{"formula": "amorphous Ga-Zn oxide (Ga:Zn = 2:1)", "case": "O atom (bonded to 3 Ga; 3.09 Å from the defect) at interstitial H (charge +1; as a hydroxyl; nearest metals Ga at 2.3 Å, Zn at 2.5 Å, Zn at 2.5 Å, Ga at 2.9 Å and Ga at 3.1 Å)", "xc": "HSE06 on r2SCAN geometries", "remark": "such values missed their lab check; a learned potential made the glass", "¹⁷O NMR quadrupolar coupling parameter C_Q [MHz]": 6.34}
{"formula": "amorphous In-Ga oxide (In:Ga = 1:2)", "case": "O atom (neighbours Ga at 1.92 Å (which has 4 O), Ga at 1.95 Å (4 O), Ga at 2.03 Å (5 O), In at 2.59 Å (6 O); 3.77 Å from the defect) at interstitial H (charge -1; as H on metal; nearest metals Ga at 1.5 Å, In at 2.7 Å, Ga at 2.8 Å, Ga at 3.5 Å and Ga at 3.6 Å)", "xc": "r²SCAN", "remark": "such values missed their lab check; a learned potential made the glass; usually not the lowest form at this charge; includes a lasting rearrangement of the glass", "¹⁷O NMR quadrupolar coupling parameter C_Q [MHz]": 3.90, "quadrupolar asymmetry": 0.60}
{"formula": "a-In-Ga-O (cation ratio In:Ga = 1:5)", "case": "O atom (bonded to 3 Ga at 1.83 to 1.91 Å) (the lower in coupling of 2 such), no defects, quench #7", "xc": "r2SCAN with semicore states", "remark": "such values missed their lab check; a learned potential made the glass", "¹⁷O NMR quadrupolar coupling parameter C_Q [MHz]": 4.61}
{"formula": "amorphous In-Ga-Zn-O (In:Ga:Zn = 1:4:1)", "case": "O atom (bonded to 3 Ga at 1.82 to 1.98 Å), no defects, quench #3", "xc": "LAK on r2SCAN geometries", "remark": "such values missed their lab check; a learned potential made the glass", "¹⁷O NMR quadrupolar coupling parameter C_Q [MHz]": 4.67}
{"formula": "amorphous In-Ga-Zn-O (In:Ga:Zn = 3:2:1)", "case": "O atom (bonded to 1 In, 1 Ga and 1 Zn; 2.87 Å from the defect) at interstitial H (charge -1; as H on metal; nearest metals Zn at 1.7 Å, In at 1.8 Å, In at 2.6 Å, In at 3.3 Å and Ga at 3.7 Å)", "xc": "LAK on r2SCAN geometries", "remark": "such values missed their lab check; a learned potential made the glass; usually not the lowest form at this charge", "¹⁷O NMR quadrupolar coupling parameter C_Q [MHz]": 4.73}